Calculated properties

- gaseous SiMe3(tBu), name: (tert-butyl)trimethylsilane: ωB97X-D3(BJ) Hirshfeld charge on the Si atom 0.38 e, Hirshfeld charge on each methyl ligand -0.10 e, Hirshfeld charge on the tert-butyl ligand -0.08 e
- gaseous SiCl(NMe2)3, name: chlorotris(dimethylamino)silane: ωB97X-D3(BJ) Hirshfeld charge on the Si atom 0.44 e, Hirshfeld charge on the Cl atom -0.17 e, Hirshfeld charge on each dimethylamido ligand -0.09 e
- gaseous SiEt(NMe2)⁻, doublet, anion of: (dimethylamido)(ethyl)silicon: ωB97X-D3(BJ) (remark: more diffuse functions might bind the anion more; the ion is at best metastable) Hirshfeld charge on the Si atom -0.32 e, Hirshfeld charge on the ethyl ligand -0.32 e, Hirshfeld charge on the dimethylamido ligand -0.36 e, Hirshfeld spin population on the Si atom 0.74, Hirshfeld spin population on the ethyl ligand 0.12, Hirshfeld spin population on the dimethylamido ligand 0.15
- gaseous SiMe3(nPr), name: trimethyl(propyl)silane: ωB97X-D3(BJ) Hirshfeld charge on the Si atom 0.38 e, Hirshfeld charge on each methyl ligand -0.10 e, Hirshfeld charge on the propyl ligand -0.09 e